## W at the coincidence interface of Cu(111) with Ru(0001), most stable site, one solute atom per 0.72 nm², matched at 13:12 surface cells, rotated by 16.1°, Ru strained by -2.7% and -2.7%
DFT-r2SCAN results
remark: an idealized interface, with no sites tried inside the Ru
nearest Ru neighbour distance from the W solute: 2.46 Å
nearest Cu neighbour distance from the W solute: 2.51 Å
Bader charge of solute W: 0.70 e
Hirshfeld-projected local moment on the W impurity atom: 0.00 μ_B
Voronoi polyhedral volume of the W solute atom: 12.6 Å³